First-principles data

Crystal  Functional  Mean Bader charge on manganese atoms [e]  Mean Bader charge on nickel atoms [e]  Mean Bader charge on silicon atoms [e]
TiNiSi-type MnNiSi  DFT-r2SCAN  0.67  -0.60  -0.07